kagome-staircase manganese orthovanadate, absolute temperature 300 K / r2SCAN+U / median free path (heat carriers): 38 nm / median speed (heat carriers): 3.1 km/s / median lifetime (heat carriers): 11 ps